formula & symmetry & theory & formation energy [eV per atom] \\
\hline
Ir3Sn4 & R-3m, rhombohedral & DFT (r2SCAN) & -0.24 \\
Li2SrPuBr8 & P-1, triclinic & r²SCAN+rVV10 & -1.80 \\
Zr3Co6P5 & Pmmn, orthorhombic & DFT (r2SCAN) & -0.94 \\
Y4Cu2S & C2/m, monoclinic & DFT (r2SCAN) & -0.76 \\